Computed values

Crystal  Space group  System  Functional  Remark  Result
cubic Sc<sub>2</sub>O<sub>3</sub>  Ia-3  Al hopping between interstitial positions, path: the lowest for long-range travel, charge +3  HSE  a rival form or path lies close; not checked against measurements  migration volume (positive if pressure raises the barrier) -2.4 Å³; slope of the migration barrier with tensile biaxial strain in the (001) plane (minimum over orientations) -17 meV/%; slope of the migration barrier with tensile biaxial strain in the (001) plane (maximum over orientations) 57 meV/%; slope of the migration barrier with tensile strain under uniaxial stress along [110] (minimum over orientations) -53 meV/%; slope of the migration barrier with tensile strain under uniaxial stress along [110] (maximum over orientations) 89 meV/%
polar orthorhombic (Pca21) Hf0.5Zr0.5O2 with Y on 12.5% of the cation sites and Mo on 6.25% of the cation sites  -  stress-free, one quasi-random Hf13Zr13Y4Mo2O64 cell, uniform polarization reversal through the tetragonal structure  GGA-PBEsol  not checked against measurements; the tetragonal structure is distorted  switching barrier 26.9 meV per formula unit; energy of the reversed state relative to the start, with the dopants left in place 3.3 meV per formula unit; spontaneous polarization (half the charge switched along c) 48.7 μC/cm²
F/Mo(100) at a coverage of 2.5 atoms/nm²  -  recoil ejection of Mo from the surface, outward kick perpendicular to the surface on the Mo atom (9 Mo-Mo plus 1 Mo-F surface bonds, 1.70 Å below the top atom), 0.79 nm² supercell at 0 K  r2SCAN molecular dynamics  this method missed its lab check on differences between elements' cohesive energies; it probably has to squeeze past another atom  threshold recoil energy 7.10 eV; ratio of the threshold recoil energy to the frozen-atom removal energy 0.99
the reaction AlH3(N(CH3)3)* → AlH3* + N(CH3)3* on Al-terminated Al3Ti(110) precovered with 7.1 CH3 per nm²  -  1.4 nm² cell  harmonic transition-state theory on rev-vdW-DF2  this method missed its lab check on clean surfaces' barriers; an adsorbed state may be short-lived; the layer has a lower arrangement that the search missed; the search may have missed a lower arrangement of the layer; the layer is metastable; may be too fast, as any rise to the separated fragments isn't counted  log10 of the forward rate constant in s⁻¹ (200 °C) 11.4; log10 of the forward rate constant in s⁻¹ (300 °C) 11.8; log10 of the forward rate constant in s⁻¹ (400 °C) 12.1
a-SiO<sub>2</sub> (4.1 OH/nm²)  -  band of the symmetric C-H stretch of CH3 bonded to C (mixed with the antisymmetric C-H stretch of CH3 bonded to N; one mode per cell) at the reacting site after the step O-H* + (O)2Hf(NEtMe)2* → (O)3Hf(NEtMe)* + HNEtMe (earlier: Hf(NEtMe)4 binds at O-H and loses NEtMe as HNEtMe, then the grafted group loses NEtMe as HNEtMe to another O-H), slab model with a cell area of 1.5 nm²  r2SCAN+rVV10  one small patch, and a learned potential made the glass; the product may have lower forms  mean length of the stretching bonds 1.092 Å; Cartesian force constant between the bond's two atoms (along the bond) 30.0 eV/Å²; share of the named motion in the band 78 %
OsAl  Pm-3m  Y migration by the vacancy mechanism, on Al's site, paired with a vacancy of Al  RPBE on r2SCAN geometries  not checked against measurements; in the lowest pair an atom of Os has filled the Al vacancy and left its own site empty  solute-vacancy binding energy (positive if they attract) 0.66 eV
Sn at the coincidence interface of Mo(110) with two sheets of graphene  -  one solute atom per 1.12 nm², matched at 16:22 surface cells, rotated by 6.2°, graphene strained by -0.1% and -2.6%  rev-vdW-DF2  not checked against measurements; an idealized interface, with no sites tried inside the graphene  segregation energy from a substitutional site in bulk Mo (negative if bound) (most stable site) -1.63 eV
cubic AlP  -  Fe<sub>Al</sub>, neutral defect with 5 unpaired electrons, concentration 1 × 10²⁰ cm⁻³, T = 300 K, RTA  HSE06 (partly with r2SCAN force constants) + T-matrix and Boltzmann transport  the same calculation in r2SCAN missed its lab check; leaves out scattering by the defect's spin or reorientation  phonon frequency (below which 50% of the heat is carried) 2.4 THz; phonon mean free path (below which 50% of the heat is carried) 230 nm
Ru atom dissolved interstitially in amorphous As<sub>2</sub>Se<sub>3</sub>  -  q = +4, midgap Fermi level, mean over the most stable site in each supercell  DD-PBE0 on r2SCAN geometries  not checked against measurements; a learned potential made the glass; the guest binds to a flaw of the glass in some cells  solution energy (against a free Ru atom) -3.62 eV
reactant adduct in the vapor-phase protolysis step WBr5 + CH3CH2OH → W(CH3CH2O)Br4 + HBr  -  doublet spin state  PBE0-D3(BJ)//ωB97X-D3(BJ)  not checked against measurements; strong spin-orbit coupling is left out  enthalpy at 298 K relative to the separated reactants -73.6 kJ/mol
wurtzite AlN  P6<sub>3</sub>mc  Ge<sub>Al</sub>–Mg<sub>Al</sub> pair, charge +1, spin 1/2, about Cs symmetry, nucleus: N with 4 Al at 1.89 to 1.90 Å, 2.9 Å from the atom with the most spin, mean of 2 alike  HSE  -  isotropic ¹⁴N hyperfine coupling a 2.46 MHz; axial ¹⁴N hyperfine coupling b (A∥ = a + 2b) 3.31 MHz; quadrupole coupling eQVzz/h of ¹⁴N 0.39 MHz; field-gradient asymmetry η 0.16; net spin on the atom (in its Voronoi cell) 0.059 electrons; net s spin on the atom (in its PAW sphere) 0.002 electrons
ordered Hf<sub>0.5</sub>Zr<sub>0.5</sub>O<sub>2</sub>  Pc  Zn<sub>Hf</sub>, μ<sub>tot</sub>(q = -1) = 1 μB, μ<sub>tot</sub>(q = -2) = 0 μB  HISS  one charge is never the lowest (negative U); such values missed their lab check  emission width at 0 K (electron capture at charge -1) 0.58 eV